## gaseous Ta(iPr-amd)(C5Me5)(NtBu), from the crystal with space group P212121, 4 formula units per primitive cell
r2SCAN on an unrelaxed geometry taken from a crystal results
energy of the S = 3/2 state relative to the S = 1/2 state: 364 kJ/mol